Computed values

At the HSE06 ΔSCF on r2SCAN+rVV10 geometries level, a surface Hf atom (bonded to 6 O, and to N of the adsorbate; 1.8 Å below the adsorbate-free surface's top heavy atom; one of 2 alike) beside the adsorbed product of the step O-Zr(NMe2)3* + H2O → O-Zr(NMe2)2(OH)* + HNMe2 (earlier: Zr(NMe2)4 binds at O-H and loses NMe2 as HNMe2) on (-111)-oriented monoclinic HfO2 after surface hydroxylation (2.3 × 10¹⁴ terminal and 2.3 × 10¹⁴ bridging OH groups/cm²) (coverage 0.76 per nm²) (remark: its lab check passed, but had no case like this; its calibration, in a metal, may not carry over; the product may have lower forms; less sure for a transition metal in a compound) shows a Hf 4f7/2 core ionization energy (relative to the vacuum level of the surface with no adsorbate, calibrated using one experimental peak) of 21.33 eV.